Calculated properties

Compound  Space group  measured  Functional  CBM effective mass [m_e]
C₁₂H₂F₈N₂S₄  P2₁/c, No. 14  -  r2SCAN+rVV10  9.40
Ca3In2As4  Pnnm  -  r2SCAN+rVV10  0.13
NaAs  P212121  -  DFT (r2SCAN)  0.39
alpha-SnS  -  electron mass 0.45 m_e (orthorhombic, density-of-states)  r2SCAN+rVV10  0.26
C₁₃H₁₆Br₂Zr  P1̄, No. 2  -  r2SCAN+rVV10  11.00
Au₅Rb₄Fr  P4/mmm, No. 123  -  DFT (r2SCAN)  0.26
Hg₃Tl₂F₈  C2/m, No. 12  -  DFT (r2SCAN)  0.69
ZrSb4O12  I4/mmm  -  DFT (r2SCAN)  0.42
C8H14CaCl2N6O4  P-1  -  r2SCAN+rVV10  24.00
VCr₃Na₄Se₈  R3̄m, No. 166  -  DFT (r2SCAN)  1.20
Mg2Mn(PO4)2  P21/c  -  r2SCAN+U  0.51
RbYSnCl6  P312  -  r2SCAN+rVV10  2.80
Sn₂Ni₂NbY  Pmn2₁, No. 31  -  DFT (r2SCAN)  0.74
SnSr₃N  C2/m, No. 12  -  r2SCAN+rVV10  0.29
ZrBa₂Te₄  P2₁/m, No. 11  -  r2SCAN+rVV10  0.96
MgInVO4  C2/m  -  r2SCAN+U  6.80
KRb₂SbSe₄  I4̄2m, No. 121  -  r2SCAN+rVV10  0.79
K4MnMo3O12  P-1  -  r2SCAN+U  11.00
Sr₂Fe₃SbP₆O₂₄  R3, No. 146  -  r2SCAN+U  29.00
TaPaBaS₆  P3̄1c, No. 163  -  r2SCAN+rVV10  7.00
C₁₂H₁₈N₄O  P1̄, No. 2  -  r2SCAN+rVV10  4.30
RbGeCl₅  Imm2, No. 44  -  r2SCAN+rVV10  1.20
Ag2Mg3Br8  C2/m  -  r2SCAN+rVV10  0.34
Ga₂Fr₂As₂O  C2/m, No. 12  -  r2SCAN+rVV10  0.29
Bi₂YCs₃S₆  C2/m, No. 12  -  r2SCAN+rVV10  0.59
CrSr₂BaO₅  I4/mcm, No. 140  -  r2SCAN+U  2.90
HfCa₇N₆  Ibam, No. 72  -  DFT (r2SCAN)  0.43
CsRuV2O8  C2/m  -  DFT (r2SCAN)  2.00
C18H20N4O4  P1  -  r2SCAN+rVV10  9.40
GaInZnTeS₃  P1, No. 1  -  r2SCAN+rVV10  0.23
C₁₃H₁₃N₃O₂S  P1̄, No. 2  -  r2SCAN+rVV10  7.50
Ca₂PI  R3̄m, No. 166  -  r2SCAN+rVV10  0.47